Simulation summary

We ran DFT-r2SCAN on barium squarate (BaC4O4) [No. 140] and found that its elastic shear modulus is 19.6 GPa, its E-modulus is 52.4 GPa, its Poisson's ratio (μ) is 0.34, its crystal density is 3.29 g cm⁻³, its bulk modulus −V(∂P/∂V) is 51.1 GPa and its AU is 0.82.
We ran r2SCAN+rVV10 on CsTl2BiBr6 [No. 146] and found that its in-plane (ab) electron effective mass is 1.9 m_0 and its electron effective mass along [001] is 4.3 m_0.
When Ni2CoSb [No. 123] is calculated with DFT-r2SCAN, the L* (CIELAB colour) is 80, the color coordinate a* is -4, the b* value is 3 and the CIELAB chroma is 5.
When Mg2Ag9Al4 [No. 164] is calculated with DFT-r2SCAN, the closest Ag–Al contact distance is 2.68 Å, the smallest silver–silver separation d_min is 2.73 Å and the closest Mg–Ag contact distance is 2.76 Å.
When SrZnIn [No. 62] is calculated with DFT-r2SCAN, the formation energy is -0.45 eV/atom.
When HfTiB3 [No. 63] is calculated with DFT-r2SCAN, the average partial charge on hafnium by Bader partitioning is 1.19 e, the average partial charge on titanium by Bader partitioning is 1.54 e and the average partial charge on boron by Bader partitioning is -0.91 e.
When FrAuBr3 [No. 139] is calculated with r2SCAN+rVV10, the formation energy is -1.01 eV/atom.
We ran DFT-r2SCAN on La8IrAg2 [No. 12] and found that its formation energy is -0.26 eV/atom.